Task: estimate the PBEsol result for the Ni-In compound Ni3In2 (space group P-3m1, #164).
Answer: theoretical density 8.838 g/cm3, mean NN distance 2.488 Å, length of lattice vector a 4.079 Å, cell length c 5.290 Å and avg. 1NN shell distance (Ni site) 2.583 Å

Task: estimate the HSE06+D3 result for CTe2 (space group Pbcn).
Answer: longest C bond length in the first coordination shell 1.895 Å

Task: estimate the mBEEF result for the Mg-Pd-In compound Mg5PdIn2 (space group I4/mmm, #139) (+1% biaxial strain parallel to (001), zero out-of-plane strain).
Answer: strain-induced change in total energy 1.310 meV atom⁻¹ and average in-plane stress (tensile positive) 1.295 GPa

Q: What does TPSSh give for CsY2H7 (space group Cmmm)?
A: The computed band-gap energy is 3.4 eV.

Task: estimate the PBEsol+DMFT result for barium copper oxide (Ba2CuO3) (space group Immm, #71) (+3.6% biaxial strain parallel to (001), zero out-of-plane strain).
Answer: largest long-lived d-shell local moment in the paramagnetic state 0.041 μ_B, largest instantaneous d-shell magnetic moment 0.652 μ_B and QP mass enhancement 1.120

Task: estimate the LDA+SOC result for LaIrCoO6 (space group P312) (at 8 GPa).
Answer: N(E) within ~0.2 eV of EF 0.742 states/eV per atom, maximum spin magnetic moment on a single atom 0.179 μ_B and largest absolute orbital contribution to an atom's magnetic moment 0.045 μ_B

Task: estimate the SCAN+rVV10 result for Sr2HfZrSb4 (space group P2/m) (on the lattice of Ca2HfZrSb4).
Answer: N(E) within ~0.2 eV of EF 0.181 states/eV per atom

Q: What does r2SCAN+rVV10 give for the Ta-V-Rh-Ni compound Ta5VRhNi (space group P1, #1) (ordered P1 structure with 58% unlike-atom pairs)?
A: The N(E) within ~0.4 eV of EF is 0.883 states/eV per atom.

Q: What does PBEsol give for infinite-layer LaNiO2 (P = 5 GPa)?
A: The net spin moment is 0.0 Bohr magnetons per atom.

Q: What does PBEsol give for the Ta-Pt-Pb compound TaPt6Pb (space group P4/mmm, #123)?
A: The elastic constant C33 is 292.2 GPa, the elastic constant C44 is 37.35 GPa, the Poisson's ratio (Hill) is 0.381, the polycrystalline longitudinal sound velocity is 3.880 km s⁻¹, the shear sound speed (polycrystalline) is 1.702 km s⁻¹ and the ΘD (elastic) is 226.0 K.

Q: What does HSE06+D3(BJ) give for C26H12Br4GaS14 (space group P2_1/m, #11) ((001)-plane biaxial strain: -0.8%)?
A: The N(E) within ~0.4 eV of EF is 0.043 states/eV per atom.

Q: What does LDA give for BiSbTe (space group P4/nmm)?
A: The heat of formation is 0.0 eV atom⁻¹.